DFT results

| Compound | Symmetry | Case | Method | Remark | Bulk modulus B [GPa] | measured |
|---|---|---|---|---|---|---|
| MgPb₂SnS₄ | C2/m, no. 12 | - | PET-OMat-S (machine-learned potential) | - | 53 | - |
| RuSb₄ | C222₁, no. 20 | - | DFT (LDA) | - | 96 | - |
| Mg₂TiPb | P4/mmm, no. 123 | with the lattice vectors of Mg₂TiHg | DFT-PBEsol | - | 89 | - |
| LaRuC2 | P41 | - | PET-OMAD-S (machine-learned potential) | - | 162 | - |
| Hf₂VNi₃ | R3̄m, no. 166 | - | PET-OMat-S (machine-learned potential) | - | 156 | - |
| ZrFe₂Sn | Fm3̄m, no. 225 | - | PET-OMat-S (machine-learned potential) | - | 149 | - |
| SrLi2Ni | Cmcm | on the lattice of SrLi2Pd | DFT-HSE06 | - | 20 | - |
| Mn₂Mo | C2/m, no. 12 | - | SevenNet-l3i5 (machine-learned potential) | - | 169 | - |
| Ta₂Ru₂SiGe | Pm, no. 6 | - | MACE-MPA-0 (machine-learned potential) | - | 176 | - |
| MnFe₃Al₂ | Cmmm, no. 65 | - | PET-OMat-S (machine-learned potential) | - | 144 | - |
| HfZr₂S₆ | P3̄1m, no. 162 | - | MACE-MPA-0+D3(BJ) (machine-learned potential) | - | 49 | - |
| TlYbSe2 | P63/mmc | - | DFT-r2SCAN | - | 45 | - |
| Sr4CaZn | P4/mmm | - | HSEsol | - | 15 | - |
| rocksalt InAs | Fm3̄m, no. 225 | with the lattice vectors of InP | DFT (LDA) | - | 122 | InAs (rock-salt, Fm-3m): bulk modulus 40.6 GPa (high-pressure phase, extrapolated to zero pressure, EDXD) |
| MnRu₂PtNi₄ | P4/mmm, no. 123 | with the lattice vectors of MnCo₂PtNi₄ | SevenNet-0 (machine-learned potential) | - | 321 | - |
| TiCuSi | P6₃/mmc, no. 194 | - | SevenNet-0 (machine-learned potential) | - | 163 | - |
| V₂Al | I4/mmm, no. 139 | - | PET-OMat-S (machine-learned potential) | - | 149 | - |
| Mg2SnTe4 | I-42m | - | BLYP+D3(BJ) | - | 28 | - |
| ScAs | P63/mmc | - | DFT-PBEsol | - | 91 | - |
| BeCdHgTe₃ | P3m1, no. 156 | - | MACE-MPA-0 (machine-learned potential) | - | 40 | - |
| ZrPtSSe₃ | Pm, no. 6 | - | BEEF-vdW | - | 20 | - |
| Au₂MgSiSeTe₃ | P1, no. 1 | - | PET-MAD-S 1.6 (machine-learned potential) | - | 15 | - |
| Cu₂Al | I4/mmm, no. 139 | with the lattice vectors of Ni₂Al | DFT-r2SCAN | doubtful | 197 | - |
| CdO | Fm-3m | - | r2SCAN+D3(BJ) | - | 154 | bulk modulus 140 GPa |